Calculated properties

r2SCAN+rVV10 run on 2H-molybdenum ditelluride (P63/mmc), indium-for-molybdenum substitution (In_Mo) finished: nearest-neighbour distance d_NN of In (neighbour: Te), charge +1 = 2.84 Å, In displacement from the ideal lattice site, charge state +1 = 0.30 Å, nearest-neighbour distance d_NN of In (neighbour: Te), charge -2 = 2.85 Å, In displacement from the ideal lattice site, charge state -2 = 0.12 Å
HSE run on α-GeTe (R3m), In on Ge's site finished: nearest-neighbour distance d_NN of In (neighbour: Te), charge 0 = 2.95 Å, In displacement from the ideal lattice site, charge state 0 = 0.05 Å, nearest-neighbour distance d_NN of In (neighbour: Te), charge -1 = 3.06 Å, In displacement from the ideal lattice site, charge state -1 = 0.13 Å